Computed values

Crystal & Space group & Case & Theory & Remark & Result \\
\hline
Cu & Fm-3m & Si migration by the vacancy mechanism, on Cu's site, paired with a vacancy of Cu & r²SCAN & - & QTAIM charge of Si in the ground-state configuration 0.12 e; μ(Si) in the lowest-energy state 0.0 Bohr magnetons; ΔV$_{rel}$ (ground state) -3.2 Å3; d$_{min}$(Si-Cu) in the lowest-energy configuration 2.48 Å \\
4H-silicon carbide & P6$_3$mc & defect pair of carbon-site nitrogen and a vacancy on the silicon sublattice (N$_\text{C}$–V$_\text{Si}$), 4H polytype, -3 charge state, Si site with 4 C neighbors at 1.88–1.89 Å and C site with 4 Si neighbors at 1.88–1.90 Å & r²SCAN & - & average partial charge from Bader analysis of 3 silicon atoms 2.2 Å away from the defect center 2.81 e; average partial charge from Bader analysis of 2 carbon atoms 2.6 Å away from the defect center -2.64 e; Bader charge of one C atom 2.7 Å from the defect center -2.64 e; average partial charge from Bader analysis of 6 silicon atoms 3.2 Å away from the defect center 2.74 e; average partial charge from Bader analysis of 2 carbon atoms 3.6 Å away from the defect center -2.75 e; average partial charge from Bader analysis of 2 carbon atoms 3.8 Å away from the defect center -2.75 e \\
clean (100) surface of TiN & - & Si atom (bonded to N and 3 C) of intact adsorbed trimethyl(pyrrolidino)silane, surface coverage 0.86 nm⁻² & r2SCAN on r2SCAN+rVV10 geometries & - & ground-state QTAIM charge of Si 2.85 e \\
Si(100)-p(2×2) (clean, buckled dimers) & - & surface Si atom (bonded to 3 Si, and to S of the adsorbate; 0.3 Å below the adsorbate-free surface's top heavy atom) beside reacted SF4 (split into FS (on Si) and 3 × F (on Si)), surface coverage 0.85 nm⁻² & r2SCAN on r2SCAN+rVV10 geometries & other products may be lower & ground-state QTAIM charge of Si 0.62 e; QTAIM charge of Si in the presence of the core hole, including the hole's charge -0.74 e \\
clean Si-Co-Si trilayer-terminated CoSi$_2$(111) & - & surface Si atom (bonded to 3 Co and Si, and to N of the adsorbate; 0.3 Å above the adsorbate-free surface's top heavy atom; one of 2 alike) beside reacted Ta(NMe2)5 (split into C8H24N4Ta (on Co and Si) and C2H6N (on Si)), surface coverage 0.91 nm⁻² & r2SCAN on r2SCAN+rVV10 geometries & other products may be lower & ground-state QTAIM charge of Si 0.95 e; QTAIM charge of Si in the presence of the core hole, including the hole's charge 0.11 e; spread of the Si 2p3/2 initial-state shifts across like atoms (highest minus lowest) 0.16 eV \\
bare monoclinic HfO2(-111) & - & Si atom (in SiH3; bonded to 3 H, and to 2 Hf of the surface) of reacted Si2H6 (split into SiH3 (on O) and SiH3 (on Hf)), coverage 0.76 per nm² & r2SCAN on r2SCAN+rVV10 geometries & other products may be lower & ground-state QTAIM charge of Si 1.43 e; QTAIM charge of Si in the presence of the core hole, including the hole's charge 0.93 e; change in adsorbate Bader electron population from the ground state to the core-hole state (overestimates electron transfer) 0.33 \\
β-Si3N4 & P63/m & interstitial Ir, charge -1, atom: Si with 4 N at 1.76 to 1.86 Å and 1 Ir at 2.29 Å, 2.3 Å from the defect & r²SCAN & - & Si Bader charge q (ground state) 3.01 e; Si Bader charge variation ΔQ with respect to the perfect lattice -0.07 e \\
clean (010) face of orthorhombic NiSi (Pnma, shortest axis b) & - & surface Si atom (bonded to 4 Ni, and to Ga of the adsorbate; 0.1 Å above the adsorbate-free surface's top heavy atom) beside reacted GaMe3 (split into CH3Ga (on Ni and Si) and 2 × CH3 (on Si)), surface coverage 0.89 nm⁻² & r2SCAN on r2SCAN+rVV10 geometries & the thin slab distorts; the surface is metastable, as it has a lower form; other products may be lower & ground-state QTAIM charge of Si 0.27 e; QTAIM charge of Si in the presence of the core hole, including the hole's charge -0.45 e \\
am-SiO$_2$ with a surface OH concentration of 4.1 per nm² & - & Si atom (in C4H10O2Si; bonded to 2 O, and to 2 O of the surface) of the adsorbed product of the step O-H* + O-Si(OEt)3* → (O)2Si(OEt)2* + EtOH (earlier: Si(OEt)4 binds at O-H and loses OEt as EtOH), surface coverage 0.69 nm⁻² & r2SCAN on r2SCAN+rVV10 geometries & one small patch, and a learned potential made the glass; the surface is metastable, as it has a lower form; the product may have lower forms & ground-state QTAIM charge of Si 3.21 e; QTAIM charge of Si in the presence of the core hole, including the hole's charge 3.44 e; change in adsorbate Bader electron population from the ground state to the core-hole state (overestimates electron transfer) 0.37 \\
H-terminated Si$_{0.5}$Ge$_{0.5}$(100)-(2×1) (one H per dimer atom) & - & surface Si atom (bonded to Si and 2 Ge, and to Ru of the adsorbate; 0.2 Å above the adsorbate-free surface's top heavy atom) beside reacted (benzene)(1,3-cyclohexadiene)ruthenium (turned into C12H15Ru (with H from the slab, on Si)), surface coverage 0.82 nm⁻² & r2SCAN on r2SCAN+rVV10 geometries & one random arrangement of the alloy; other products may be lower & ground-state QTAIM charge of Si 0.71 e; QTAIM charge of Si in the presence of the core hole, including the hole's charge -0.44 e \\
tetragonal zirconium silicate & I4$_1$/amd & vacancy on the silicon sublattice (V$_\text{Si}$), charge -4, atom: Si with 4 O at 1.62 to 1.63 Å, 3.6 Å from the defect & r²SCAN & - & Si Bader charge q (ground state) 3.19 e; Si Bader charge variation ΔQ with respect to the perfect lattice 0.00 e \\
gaseous dichlorosilane (SiH2Cl2) & - & Si atom (bonded to 2 H and 2 Cl), one molecule in free space & r2SCAN on r2SCAN+rVV10 geometries & - & ground-state QTAIM charge of Si 2.77 e; QTAIM charge of Si in the presence of the core hole, including the hole's charge 2.06 e \\
amorphous SiO$_2$ capacitor with W(110) electrodes and 1.8 excess O atoms per nm² & - & Si atom (bonded to 4 O at 1.59 to 1.66 Å; 3.0 Å into the amorphous SiO2 from the electrode's outer plane) in a stack & r²SCAN & one small model of the interface; the stack has a lower, rebuilt form & ground-state QTAIM charge of Si 3.36 e; increase in electron population on the core-hole atom from states within about 1 eV of the Fermi energy 0.02 \\
Si atom inserted into amorphous W$_{36}$Si$_{14}$N$_{50}$ & - & starting positions at the largest voids, after relaxation, mean over sites & r²SCAN & a learned potential made the glass & QTAIM charge of Si at the equilibrium position 1.75 e; V$_B$(Si), relaxed site 9.2 Å3; magnetic moment of Si at rest 0.0 Bohr magnetons; distance from Si to its nearest neighbor at rest 1.77 Å \\
clean (110) surface of RuAl & - & Si atom (bonded to O and 3 C) of intact adsorbed SiMe3(OMe), surface coverage 1.00 nm⁻² & r2SCAN on r2SCAN+rVV10 geometries & at best metastable, as a reacted form is lower; the hole is probably overscreened in this small cell & QTAIM charge of Si in the presence of the core hole, including the hole's charge 2.18 e; change in adsorbate Bader electron population from the ground state to the core-hole state (overestimates electron transfer) 0.37 \\
cubic indium antimonide & F$\bar{4}$3m & Si_In at the ISF on the (111) plane, in the q = +1 charge state & r2SCAN (VASP) & - & Bader charge of Si at the site nearest the fault plane 0.2 e; d$_{min}$(Si–Sb) at the site closest to the fault plane 2.646 Å; off-center displacement of Si at the site closest to the fault plane 0.02 Å; QTAIM charge of Si at a site remote from the fault 0.2 e; shortest nearest-neighbour distance d(Si–Sb) at a site remote from the fault 2.648 Å; off-site shift Δr(Si) at a site remote from the fault 0.00 Å \\
bare W(110) & - & Si atom (in C2H6Si; bonded to 2 C, and to 3 W of the surface) of the adsorbed product of the step SiMe3* → SiMe2* + Me* (earlier: SiMe3(NMe2) dissociates at its bond to NMe2), coverage 0.88 per nm² & r2SCAN on r2SCAN+rVV10 geometries & the product may have lower forms & ground-state QTAIM charge of Si 1.04 e; QTAIM charge of Si in the presence of the core hole, including the hole's charge 0.24 e; change in adsorbate Bader electron population from the ground state to the core-hole state (overestimates electron transfer) 1.20 \\
Nb2N & P-31m & Si migration by the interstitial mechanism & r²SCAN & - & QTAIM charge of Si in the ground-state configuration -1.01 e; μ(Si) in the lowest-energy state 0.0 Bohr magnetons; ΔV$_{rel}$ (ground state) 16.6 Å3; d$_{min}$(Si-Nb) in the lowest-energy configuration 2.34 Å; d$_{min}$(Si-N) in the lowest-energy configuration 2.73 Å \\
Si atom inserted into amorphous Ta$_{50}$C$_{25}$N$_{25}$ & - & starting positions at the largest voids, after relaxation, mean over sites & r²SCAN & a learned potential made the glass & QTAIM charge of Si at the equilibrium position 0.61 e; V$_B$(Si), relaxed site 11.8 Å3; magnetic moment of Si at rest 0.0 Bohr magnetons; distance from Si to its nearest neighbor at rest 1.87 Å \\
HfSiO4 & I41/amd & interstitial H, charge -1 & r²SCAN & - & average partial charge from Bader analysis of 2 silicon atoms 1.6 Å away from the defect center 3.16 e; average partial charge from Bader analysis of 2 oxygen atoms 2.0 Å away from the defect center -1.44 e; average partial charge from Bader analysis of 4 oxygen atoms 2.2 Å away from the defect center -1.46 e; average partial charge from Bader analysis of 2 hafnium atoms 2.8 Å away from the defect center 2.73 e; average partial charge from Bader analysis of 2 oxygen atoms 3.3 Å away from the defect center -1.45 e; average partial charge from Bader analysis of 3 oxygen atoms 3.5 Å away from the defect center -1.49 e \\
am-Al$_2$O$_3$ with a surface OH concentration of 7.2 per nm² & - & Si atom (bonded to N and 3 C) of intact adsorbed trimethyl(pyrrolidino)silane, surface coverage 0.90 nm⁻² & r2SCAN on r2SCAN+rVV10 geometries & one small patch, and a learned potential made the glass; the surface is metastable, as it has a lower form; a bond of the surface opens & ground-state QTAIM charge of Si 2.85 e; QTAIM charge of Si in the presence of the core hole, including the hole's charge 2.05 e; change in adsorbate Bader electron population from the ground state to the core-hole state (overestimates electron transfer) 0.10 \\
hexagonal osmium & P6$_3$/mmc & Si solute atom at an Os lattice site near the I2 SF on (0001) & r²SCAN & - & Bader charge of Si at the site nearest the fault plane 0.50 e; d$_{min}$(Si–X) at the site nearest the fault plane, X = any neighboring atom 2.705 Å; QTAIM charge of Si at a site remote from the fault 0.61 e; shortest interatomic distance to Si at a site far from the fault 2.669 Å; relaxation volume Ω$_{rel}$ in the bulk-like region distant from the fault -1.1 Å3 \\
TiN(001)/a-SiO$_2$/TiN(001) stack with 1.7 extra O atoms per nm² & - & Si atom (bonded to 3 O at 1.62 to 1.69 Å and 1 N at 1.74 Å; 2.3 Å into the amorphous SiO2 from the electrode's outer plane) in a stack & r²SCAN & one small model of the interface & ground-state QTAIM charge of Si 3.28 e; increase in electron population on the core-hole atom from states within about 1 eV of the Fermi energy 0.05 \\
cubic scandium trialuminide & Pm$\bar{3}$m & Si substituting for Al at the (111) coherent twin boundary, mirror-related twin domains & r2SCAN (VASP) & - & Bader charge of Si at the site nearest the fault plane -2.0 e; d$_{min}$(Si–Al) at the site closest to the fault plane 2.626 Å; off-center displacement of Si at the site closest to the fault plane 0.13 Å; QTAIM charge of Si at a site remote from the fault -1.6 e; shortest nearest-neighbour distance d(Si–Sc) at a site remote from the fault 2.826 Å; off-site shift Δr(Si) at a site remote from the fault 0.00 Å \\